Simulation summary

With PBE+D3(BJ), we obtain for a two-dimensional structure of Sn$_2$GeTe$_5$Se (remark: doubtful: it includes the strain energy of another functional's geometry) a mixing enthalpy ΔH$_{mix}$ with respect to Sn$_2$GeSe$_6$ and Sn$_2$GeTe$_6$ in the same 2D structure of 16.83 meV/atom.